r2SCAN+rVV10 on r2SCAN geometries predicts that the recoil ejection of F from the surface of initially bare Al(100), then modified (added F: 25.1 per nm²) (kick along the outward normal to the F atom, which has 2 F-Al bonds to the surface and is outermost, 1.27 nm² cell at 0 K) (remark: the same calculation in r2SCAN missed its lab check on differences between elements' cohesive energies) has a single-point removal energy of neutral F with no geometry optimization of 7.98 eV.